With r2SCAN meta-GGA, we obtain for Sc on Zn's site in ZnInGaO4 (R3m) (ordered model, charge +1) a displacement of Sc from the lattice site of 0.07 Å.

With r2SCAN meta-GGA, we obtain for a scandium dopant on a zinc site (Sc(Zn)) in wurtzite ZnO (P6₃mc) (net charge +1 e) a displacement of Sc from the lattice site of 0.05 Å.